NbTa2 in P-3m1
functional: PBE
volume: 18 Å³/atom

Cu2InScO4 in P-3m1
functional: MACE-MPA-0 (machine-learned potential)
shear modulus (Hill average): 36.15 GPa
Young's modulus (Hill average): 98.78 GPa
elastic constant C11: 175.5 GPa
elastic constant C12: 71.13 GPa
elastic constant C13: 86.02 GPa
elastic constant C33: 316.2 GPa

1T-HfS2 in P-3m1, -1.5% biaxial strain in the (0001) plane
functional: PBE+D3(BJ)
energy relative to the unstrained cell: 5.574 meV/atom
mean in-plane stress, positive in tension: -2.720 GPa

SbTe in Fm-3m, rock-salt (B1) input geometry
functional: AM05
calculated band gap: 0.0 eV